Computed values

PtPdCa2H8 (space group C2/m, no. 12)
functional: RPA@r2SCAN
E_f: -0.39 eV per atom

La2NiSn (space group R3m)
functional: HSE06
E_f: -0.47 eV per atom

InSrSiH (space group P3m1, no. 156)
functional: LDA
remark: doubtful: it includes the strain energy of another functional's geometry
E_f: -0.39 eV per atom

Pt3KCsSe4 (space group Fmm2, no. 42)
functional: revTPSS
E_f: -0.64 eV per atom

Pb2SnS3 (space group Immm)
functional: r²SCAN
E_f: -0.59 eV per atom

ScTiN (space group P3m1)
functional: HSE06
E_f: -1.30 eV per atom

ordered RhAsSe0.75S0.25 (space group R3, no. 146)
functional: r2SCAN+rVV10
remark: doubtful: it includes the strain energy of another functional's geometry
E_f: -0.69 eV per atom

ordered Cd0.2Hg0.4Zn0.4Te (space group R3m, no. 160)
functional: r²SCAN
E_f: -0.40 eV per atom

CdHg3S3Te (space group R3m)
functional: HSE06
E_f: -0.32 eV per atom

RbIF (space group I4/mmm, no. 139)
functional: PET-MAD-S 1.6 (machine-learned potential)
E_f: -2.02 eV per atom

α-InCuSe2
functional: SG4
E_f: -0.38 eV per atom
measured: formation enthalpy -200 kJ/mol, or -0.52 eV/atom

HfTi3Zn2 (space group P4mm)
functional: HSE06
remark: doubtful: it includes the strain energy of another functional's geometry
E_f: -0.16 eV per atom